Calculated properties

formula & space group & case & theory & result \\
\hline
Sc3AlO6 & Cm & at 4 GPa & PBE & a 12.57 Å; b lattice parameter 3.225 Å; lattice constant c 5.881 Å; mass density 3.615 g/cm^3; average nearest-neighbor distance 1.921 Å; mean distance between the Sc site and its first-shell neighbors 2.096 Å \\
In$_{4}$Ni & Ccce, orthorhombic & - & PBE & a 6.261 Å; b lattice parameter 12.18 Å; lattice constant c 6.177 Å; mass density 7.305 g/cm^3; average nearest-neighbor distance 2.704 Å; shortest In–neighbor distance in the first coordination shell 2.704 Å \\
ordered Cd$_{0.5}$Hg$_{0.5}$S$_{0.5}$Se$_{0.5}$ & P3m1, trigonal & under uniaxial strain of +0.8% in the [0001] direction & PBEsol & a 4.227 Å; lattice constant c 6.967 Å; mass density 6.532 g/cm^3; average nearest-neighbor distance 2.566 Å; shortest Cd–neighbor distance in the first coordination shell 2.537 Å; longest center-to-vertex distance in the Cd coordination polyhedron 2.620 Å \\
ordered CdSe$_{0.5}$Te$_{0.5}$ & R-3m, rhombohedral & under uniaxial strain of -1.2% in the [0001] direction & PBEsol & a 4.109 Å; lattice constant c 20.19 Å; mass density 7.278 g/cm^3; average nearest-neighbor distance 2.876 Å; shortest Cd–neighbor distance in the first coordination shell 2.842 Å; longest center-to-vertex distance in the Cd coordination polyhedron 2.978 Å \\